First-principles data

| crystal | space group | system | method | remark | result |
|---|---|---|---|---|---|
| am-InGaZnO4 | - | In atom (bonded to 5 O at 2.05 to 2.21 Å), pristine, quenched model 4 | DFT-r2SCAN | such values missed their lab check, which had only other elements; a learned potential made the glass | C_Q (e²qQ/h) of ¹¹⁵In 228 MHz; η (EFG) 0.45 |
| pre-reactive complex for the silylation reaction ScBr3 + SiH4 → Sc(SiH3)Br2 + HBr in the gas phase | - | in the singlet electronic state | r2SCAN-D4//ωB97X-D3(BJ) | not checked against measurements | enthalpy change from the free reactants at 298 K -40.6 kJ/mol |
| t-phase Hf0.5Zr0.5O2 (P42/nmc) with 6.25% Sr (cation-site basis) and 3.12% compensating O vacancies (O-site basis) | - | fully relaxed Hf15Zr15Sr2O62 supercell, one special quasi-random structure | r2SCAN+rVV10 | the tetragonal cell is distorted, and is tetragonal only on average | density ρ 8.002 g/cm3; effective frequency of the polar phonons 244 1/cm |
| Chevrel-phase Mo3Te4 | - | crystal structure from r2SCAN | DFT-r2SCAN | - | ballistic-limit conductance per cross-sectional area, current crossing the (0001) plane 0.0520 ×10¹⁵ S/m²; ballistic-limit conductance per cross-sectional area, current crossing the (10-10) plane 0.0796 ×10¹⁵ S/m²; ballistic-limit conductance per cross-sectional area, current crossing the (11-20) plane 0.0784 ×10¹⁵ S/m²; ballistic-limit conductance per cross-sectional area, current crossing the (10-11) plane 0.0682 ×10¹⁵ S/m² |
| GeAsSe | Pnna | interstitial nickel | r2SCAN+rVV10 with HSE06 band edges | a lower state may be missing; a further charge may be stable; a charge may not be stable | highest stable charge state 2 e |
| Ca3Zr2O7 | Cmc21 | - | HSE06 on r2SCAN+rVV10 geometries | - | calculated E_gap 5.7 eV |
| N on Si's site in free-standing monolayer MoSi2N4 | - | - | rev-vdW-DF2 | an unsure charge correction; such values missed their lab check | ε(2-/-) − Ev 1.98 eV; Ec − ε(2-/-) -0.21 eV; absolute (-1/-2) transition level (vacuum level = 0) -3.60 eV |
| the gas-phase dissociative electron attachment e⁻ + ZrCl2(OH)2 → ZrCl(OH)2 + Cl⁻ | - | - | ωB97M-V//ωB97X-D3(BJ) | not checked against measurements | thermochemical threshold at 0 K 1.46 eV |
| tetragonal HfO2 in P42/nmc with Si at 6.25% of the cation sites and uncompensated O vacancies at 3.12% of the O sites | - | fully relaxed Hf30Si2O62 supercell, one special quasi-random structure | r2SCAN+rVV10 | this method missed its lab check; the tetragonal cell is distorted, and is tetragonal only on average; the cell is held, and may deform if free; functionals disagree widely | mean static dielectric constant at fixed strain 76.6; lowest principal static dielectric constant at constant strain 19.5; middle principal static relative permittivity at fixed strain 56.7; highest principal static relative permittivity at constant strain 153.7 |
| Si2Cl6(ads) → 2 SiCl3(ads) on PtSi(011) (Si termination, cell axes b < a < c) | - | - | RPBE//rev-vdW-DF2 | not checked against measurements | reaction energy E_rxn, non-interacting separate adsorbates -1.48 eV |
| (41-53) twin boundary of MoP in its WC-type structure | - | - | RPBE | not checked against measurements | work of separation, W_sep 2.17 J m-2 |
| hydroxylated rutile SnO2(110) with 4.7 terminal OH and 4.7 μ-OH per nm² | - | reaction OH* + CF3COOH → O2CCF3* + H2O (surface group's replacement), A = 1.29 nm² per surface cell | rev-vdW-DF2//r2SCAN+rVV10 | not checked against measurements; sensitive to the slab's thickness | binding energy before reaction (negative if bound) -0.77 eV; reaction energy ΔE, separated reactants → separated products -0.05 eV; energy change from the separated reactants to the separated products, at the energetically preferred site found -0.25 eV; energy of reaction from isolated reactants to adsorbed products, before any product desorbs -0.60 eV; energy of desorption of the gaseous product 0.55 eV |